{"formula": "fluorite CaF2", "case": "(111) surface plane, 15.9 Å film", "xc": "WC", "VBM depth below vacuum [eV]": 8.07, "experimental value": "CaF2 (Fm-3m): ionisation energy 11.96 eV (printed as work function, Fermi energy plus half the gap)"}
{"formula": "Ti3Pd5", "sg": "P4/mmm", "xc": "DFT-PBEsol", "density of states N(E) averaged over approximately E_F ± 0.4 eV [states/eV per atom]": 0.758}
{"formula": "Ba2SrPt3Sb3", "sg": "R32", "case": "Bi_Sb center, 1 in 12", "xc": "DFT-PBEsol", "energy of substitution [eV]": 0.60}
{"formula": "LiAuSn", "sg": "P63/mmc", "case": "(10-10) surface plane, 12.3 Å film", "xc": "DFT-PBE", "specific surface energy [J/m²]": 0.90}
{"formula": "InAl2P3", "sg": "P3m1", "case": "(11-20) surface plane, 8.0 Å film", "xc": "HSEsol", "computed E_gap [eV]": 2.09}
{"formula": "Pb2SnS2Se", "sg": "P3m1", "case": "(11-20) surface plane, 6.4 Å film", "xc": "DFT-PBE", "electron affinity χ [eV]": 3.84}
{"formula": "CsRbO2", "sg": "Imm2", "xc": "DFT-PBEsol", "conduction-band effective mass [m0]": 0.59}
{"formula": "Na2PS3", "sg": "C2/m", "case": "K_Na center (site 2 of 2), 1 in 12", "xc": "HSE06@PBE", "computed largest gap near E_F [eV]": 3.873, "computed energy gap between occupied and unoccupied states [eV]": 3.873}
{"formula": "β-GaN", "case": "(110) surface plane, 11.1 Å film", "xc": "DFT-PBEsol", "specific surface energy [J/m²]": 1.94}
{"formula": "SnPtS4", "sg": "P2/m", "xc": "DFT (LDA)", "directional harmonic mean hole mass ⟨1/m_h*⟩⁻¹ [m0]": 0.461}
{"formula": "rock-salt ZrN", "case": "Nb_Zr center, 1 in 16", "xc": "DFT-PBEsol", "lattice parameter along the a axis [Å]": 4.541, "mean dopant–neighbour distance over the 6 closest atoms [Å]": 2.272, "ΔV/V (per-atom volumes) [%]": -0.720}
{"formula": "Co2PBr", "sg": "P-6m2", "case": "(11-20) surface plane, 6.5 Å film", "xc": "DFT-PBEsol", "remark": "doubtful: it includes the strain energy of another functional's geometry", "specific surface energy [J/m²]": 1.17}
{"formula": "WP", "sg": "P-6m2", "xc": "DFT-PBEsol", "density of states N(E) averaged over approximately E_F ± 0.2 eV [states/eV per atom]": 0.379, "avg. Fermi velocity v_F [10⁵ m/s]": 6.872}
{"formula": "InGaAsSb", "sg": "Pmm2", "case": "(100) surface, 15.3 Å film", "xc": "DFT (LDA)", "VBM depth below vacuum [eV]": 4.66}
{"formula": "AgAuAs2O6", "sg": "C2/c", "xc": "PBE+D4", "remark": "doubtful: it includes the strain energy of another functional's geometry", "E_form [eV atom⁻¹]": -0.58}
{"formula": "β-InSe", "sg": "P63/mmc", "xc": "PBE+D3(BJ)", "E_form [eV atom⁻¹]": -0.48, "experimental value": "InSe (phase not stated): formation enthalpy -118 kJ/mol (powder, 298.15 K, uncertainty 13 kJ/mol, auxiliary data not documented, oxygen combustion calorimetry)"}